* TaW₃Se₈ (P6̄m2, #187), +2% uniaxial strain along [11-20]: rev-vdW-DF2 density of states within about 0.4 eV of the Fermi energy 0.221 states/eV per atom, strain-induced change in total energy 4.011 meV per atom, uniaxial normal stress (compression negative) 3.090 GPa
* ordered Si₀.₅Sn₀.₅ (I4̄, #82), -1.6% biaxial strain in the (001) plane: DFT-HSE06 calculated minimum vertical band gap 1.403 eV, strain-induced change in total energy 5.099 meV per atom, mean in-plane stress σ∥ (positive = tensile) -1.966 GPa
* Pt₅Au (P4/mmm, #123): DFT-PBEsol V/N 15.4 A^3/atom
* In₂S₃ (R3̄c, #167), +1.8% shear strain between [11-20] and [1-100]: DFT-r2SCAN me* 0.10 mₑ